Simulation summary

crystal & symmetry & method & volume [Å³/atom] \\
\hline
CaYAgTe2Se & Cmcm & r²SCAN+rVV10 & 27.2 \\